Simulation summary

1. Ta(NH₂) on N-terminated ε-TaN(10-11): rev-vdW-DF2 d_min(Ta–N), adsorbate Ta to surface N 1.98 Å, shortest Ta-Ta bond length at the adsorbate/surface interface 2.78 Å, d_min(N–Ta), adsorbate N to surface Ta 2.42 Å, Ta–N bond distance in the adsorbate 2.09 Å, N–H bond distance in the adsorbate 1.02 Å